First-principles data

| Crystal | Space group | Theory | Remark | Result |
|---|---|---|---|---|
| double perovskite NbAlSr2O6 | - | GGA-PBEsol | - | computed band gap 3.03 eV |
| PdPtAgGa | I4/mmm | DFT-LDA | - | density of states within about 0.4 eV of the Fermi energy 0.277 states/eV per atom |
| BaAuSi2Ge | I4mm | r2SCAN+D3(BJ) | - | volume 21.1 Å3/atom |
| rhombohedral MnAuS2 | R-3m | r²SCAN | doubtful: it relaxed to a cell whose proportions differ from the given one's by over 8% | lowest optical-branch frequency at the BZ center (negative for an imaginary mode) 84.44 cm-1 |